First-principles data

1. rhombohedral Ti2InN in R3m, (11-20) surface, 6.1 Å thick: HSE06 E_vac − E_F 3.47 eV
2. orthorhombic Zr5Al2Sn in Fmmm, point defect Hf_Zr (14-fold site), 1 in every 20 substituted: r2SCAN-L density of states within about 0.4 eV of the Fermi energy 1.176 states/eV per atom
3. tetragonal Sr2NiO3Cl in P4/nmm, (100) surface, 5.7 Å thick: HISS (remark: doubtful: it includes the strain energy of another functional's geometry) γ_surf 0.91 J m⁻²
4. orthorhombic SrLaAu3 in Cmcm, (001) surface, 4.6 Å thick: PET-MAD-S 1.6 (machine-learned potential) γ_surf 0.88 J m⁻²
5. triclinic Pt4Pd5Ge4 in P-1, point defect V_Pt×, 26-atom supercell, referenced to the pure elements: vdW-DF3-opt1 (remark: doubtful: it includes the strain energy of another functional's geometry) formation energy E_f 0.81 eV
6. monoclinic HgAl2Ga2Sb4Te in Pm: HSE06 ΔE_f -0.26 eV per atom
7. Cd5ZnS4Te2 in P3m1, P substituting for Te (site 2 of 2), 1 in 8: r²SCAN substitution energy E_sub 1.02 eV
8. tetragonal Zr5RuCo4 in P4/mmm: PBEsol theoretical E_g 0.00 eV
9. monoclinic Ni3Cu4 in C2/m, (001) surface, 10.4 Å thick: r2SCAN+rVV10 E_vac − E_F 4.45 eV
10. MoCo2Cu in I4/mmm: r²SCAN V/N 11.6 Å3/atom
11. cubic TiMnIrSn in F-43m, point defect Sn_Mn×, cell size N_atoms = 32: r²SCAN (remark: doubtful: the moment doesn't fit the electron count, so bands are partly filled on this k-mesh) net magnetic moment of the simulation cell (spin only) 19.74 Bohr magnetons, maximum spin magnetic moment on a single atom 3.337 Bohr magnetons
12. tetragonal Ti4In2C in I41/amd, (001) surface, 6.4 Å thick: HSE12s E_vac − E_F 3.87 eV